Computed values

rev-vdW-DF2 gives Al(CH₃)₂ on θ-CuAl₂(001), Al-terminated, precovered with dmap at 2.2 nm⁻² (1.83 nm² cell, dmap: 1-dimethylamino-2-propoxide) (remark: the surface itself rearranges) a shortest Al-Al bond length at the adsorbate/surface interface of 2.65 Å, an Al–C bond length in the adsorbate of 2.02 Å and a C–H bond length in the adsorbate of 1.10 Å.